DFT results

RbAgF$_{3}$ (#221), initial space group I4/mcm by DFT (PBE) → ΔE$_{f}$ -1.97 eV atom⁻¹